TaNbCo4Al6 [I4/mmm, No. 139], ε_biax = +1% in the (100) plane, all other strains zero by HSE -> calculated E_gap 0.00 eV
BaSrS2O8 [R-3], at 15 GPa by HSE -> calculated E_gap 8.83 eV
ZrSn2S5Se [P3m1, No. 156], -0.8% biaxial strain parallel to (0001) by sX-LDA -> calculated E_gap 1.00 eV
NbHfTaC3 [Imm2, No. 44], at the lattice parameters of VHfTaC3 by MS-B86bl -> calculated E_gap 0.00 eV
NbRu2 [Fd-3m] by HSE12 -> calculated E_gap 0.00 eV
TiGeO4 [I-4m2, No. 119], -2.4% biaxial strain parallel to (110) by r²SCAN -> calculated E_gap 2.78 eV
AgAuBr3Cl [Cc, No. 9] by TASK -> calculated E_gap 0.46 eV
YZn6Sb [P4/mmm], on the lattice of YPd6Sb by HSE -> calculated E_gap 0.00 eV
B4AsP3 [Cm, No. 8] by GGA-PBEsol -> calculated E_gap 0.85 eV
C3S2 [Cmce, No. 64] by HSE06+D3 -> calculated E_gap 2.85 eV
HfSn2Te6 [R-3, No. 148], at p = 2 GPa by HSE06+D3(BJ) -> calculated E_gap 0.00 eV
Ti2Cr [Cmcm, No. 63], ε_[010] = -2.4%, uniaxial by MN15-L -> calculated E_gap 0.00 eV
ZnC4H4Se3S [P1, No. 1] by HSE -> calculated E_gap 2.80 eV
Ba2NiSi3 [Pmm2, No. 25] by DFT-LDA -> calculated E_gap 0.00 eV
CdAg2TiS4 [I-4, No. 82] by HSE -> calculated E_gap 2.07 eV
MgLu2GeO6 [R3, No. 146] by HSE -> calculated E_gap 6.01 eV